DFT results

Compound  System  Theory  Shortest adsorbate-surface Sb(ads)···O(surf) contact (non-bonded) [angstrom]  Largest change in Sb-H bond length on adsorption [angstrom]
SbH3 adsorbed on hydroxylated α-Al2O3(0001), with 15.3 bridging OH per nm²  coverage 0.73 per nm², intact  r²SCAN+rVV10  2.96  0.019